Within HSE06 ΔSCF on r2SCAN+rVV10 geometries, a C atom (in C2H3O2, which has no bond to the surface; bonded to 2 O and C) of reacted acetic acid (split into C2H3O2 (with no bond to the surface) and H (on N)) on AlN(0001), with NH2 on three in four of the top Al atoms and NH3 on the rest (coverage 1.00 per nm²) (remark: its lab check passed, but had no case like this; the slab has an unscreened polarization field; the slab's own field lowers the top's lines by roughly 0.55 eV against the substrate's; other products may be lower) is found to have a core-level C 1s binding energy (from the vacuum level of the adsorbate-free surface, calibrated to one measured line) of 291.82 eV. Tricarbonyl(trimethylenemethane)ruthenium adsorbed on a full inhibitor layer of aniline (bound by aniline + OH* → C6H6N* + H2O; 4.5 per nm²), less one molecule per cell, on OH-terminated amorphous Al2O3 (7.2 OH nm⁻²) (1.11 nm² supercell, gas pressure 10 Pa) was studied in transition-state theory on r2SCAN+rVV10 (remark: not checked against measurements; one patch of a glass that a learned potential made; the slab has a lower form; with estimated vibrations), where its log10 of the equilibrium fractional coverage by the intact molecule, ignoring reactions (250 °C) equals -9.4. Within r2SCAN, an O atom (bonded to 1 In, 1 Ga and 1 Zn; 2.77 Å from the defect) at interstitial H (charge -1; as H on metal; nearest metals Zn at 1.6 Å, In at 1.8 Å, Ga at 2.5 Å, Zn at 3.0 Å and In at 3.2 Å) in amorphous InGaZnO4 (cooled at 270 K/ps) (remark: not checked against measurements; a learned potential made the glass; usually not the lowest form at this charge; without the cell's charged background, about 0.2 eV higher per unit of positive charge; with the core hole its sign may differ) is found to have an initial-state O 1s binding-energy shift (relative to its element's mean in the defect-free film) of -0.63 eV and an initial-state O 1s binding-energy shift (relative to the same atom without the defect) of -0.36 eV. Within harmonic transition-state theory on RPBE//rev-vdW-DF2, bond cleavage in adsorbed AlH(N(CH3)2) yielding the adsorbates AlH and N(CH3)2 on aluminum-terminated Al3Ta(110) is found to have a log10 of the forward rate constant in s⁻¹ (200 °C) of 2.7, a log10 of the forward rate constant in s⁻¹ (300 °C) of 4.5, a log10 of the forward rate constant in s⁻¹ (400 °C) of 5.8 and a log10 of the backward rate constant in s⁻¹ (300 °C, per site at unit coverages) of 8.5. interstitial F in a heterostructure of monoclinic ZrO2(010) between TiN(001) electrodes carrying 5.5 extra O per square nanometre (2.1 Å from the outermost atomic plane of the electrode at interface 1, 9.2×10¹³ cm⁻²) was studied in r2SCAN (remark: one site in one model), where its number of Bader electrons that the electrode gains from the defect equals -0.66, its length of the F atom's shortest bond, to Ti equals 2.05 Å and its Bader charge of the F atom equals -0.78 e. Within transition-state theory on r2SCAN+rVV10, the reaction Mo(CO)6 → Mo(CO)5* + CO on Cl- and NH-capped β-Si3N4(0001) (6.0 and 6.0 sites/nm², respectively) (1.50 nm² supercell, gas pressure 10 Pa) (remark: this method missed its lab check on sticking probabilities) is found to have a log10 of the net rate per site in s⁻¹, ignoring competing reactions (150 °C) of -14.1, a log10 of the net rate per site in s⁻¹, ignoring competing reactions (250 °C) of -11.2, a log10 of the net rate per site in s⁻¹, ignoring competing reactions (350 °C) of -9.3 and a log10 of the net rate per site in s⁻¹, ignoring competing reactions (450 °C) of -7.9. Within rev-vdW-DF2//r2SCAN+rVV10, the reaction TiCl2* + F* + HCl(g) → TiCl3* + HF(g) at a top Ti atom (originally bonded to 4 O and 2 F) on fluorinated anatase TiO2(101), with 10.3 F per nm² (1.16 nm² cell) (remark: not checked against measurements; a state may be metastable) is found to have a reaction energy of the ligand's uptake of 1.34 eV. dissociation of adsorbed CH3C(O)CHC(CH)O into CH3C(O)CHC(C)O* and H* on Si-terminated CoSi2(111) was studied in r2SCAN+rVV10//rev-vdW-DF2 (remark: not checked against measurements; the surface itself rearranges), where its reaction energy (each species adsorbed separately) equals 0.20 eV. Within PBEsol ΔSCF on HSE06 geometries, the mean line of the regular Si atoms inside the amorphous SiO2 on the channel's lower face in a stack of HfO2/SiO2 on Si0.5Ge0.5(001) strained to Si (remark: one small model of the interface; the alloy is an ordered stand-in; includes this model's interface dipole) is found to have a core-level Si 2p binding energy (from the valence band maximum of Si0.5Ge0.5, calibrated to one measured line) of 103.63 eV. t-HfO2:Nd (P42/nmc) with 6.25% Nd on the cation sublattice and 1.56% charge-compensating V_O on the O sublattice (epitaxially strained to the (001) plane of the polar phase at -2% biaxial strain, in its own lowest-energy orientation, single Hf30Nd2O63 SQS) was studied in r2SCAN (remark: not checked against measurements; the tetragonal cell is distorted, and is tetragonal only on average), where its mean optical permittivity equals 4.71. a β-Ga2O3(100) slab in vacuum (6 cation layers, bulk space group C2/m) (indexing cell 12.2 × 3.0 × 5.8 Å, surface cell 2×1, H2O coverage per face: 1 per 35 Å²) was studied in r2SCAN+rVV10 (remark: not checked against measurements), where its effective coordination number in cation layer 1 (counted from the surface, mean of both faces) equals 4.7, its effective coordination number in cation layer 2 (counted from the surface, mean of both faces) equals 4.9 and its effective coordination number in cation layer 3 (counted from the surface, mean of both faces) equals 4.9. SiCl3F* → SiCl2F* + Cl* on the Si-terminated C54-TiSi2(111) surface was studied in rev-vdW-DF2 (remark: this method missed its lab check), where its activation barrier from the adsorbed reactant equals 0.70 eV and its energy of the transition state relative to the gas-phase reactant equals 0.33 eV. Within DD-RSH-CAM, the N interstitial in 2H-WSe2 (remark: a lower state may be missing; this method missed its lab check on levels) is found to have an emission width at 300 K (electron capture at charge 0) of 0.18 eV. A surface Si atom (bonded to Cl and 2 Si, and to O of the adsorbate; 1.9 Å below the adsorbate-free surface's top heavy atom) beside reacted butanal (inserted into a surface Si-Si bond) on Si(100)-(2×1), with one Cl on each dimer atom (coverage 0.85 per nm²) was studied in PBEsol ΔSCF on r2SCAN+rVV10 geometries (remark: other products may be lower), where its core-level Si 2p3/2 binding energy (from the vacuum level of the adsorbate-free surface, calibrated to one measured line) equals 106.30 eV and its core-level Si 2p3/2 binding-energy shift (relative to the substrate's own line) equals 1.29 eV. the 180° domain wall on (21-30) in wurtzite MgTe (an IDB* with a kink every 2½ cells, whose step moves those kinks) was studied in HSE06 on r2SCAN+rVV10 geometries (remark: not checked against measurements), where its wall energy equals 72.3 mJ/m² and its barrier for the whole wall to move one step equals 54.3 mJ/m². The complex formed by the H interstitial and Zr at the Hf position in monoclinic HfO2 in P21/c (charge +1, C1 symmetry, local vibrational mode: the 2nd highest of 2, a bend or wag of H across its bond to O) was studied in PBEsol at r2SCAN's lattice, where its harmonic wavenumber equals 926 cm-1.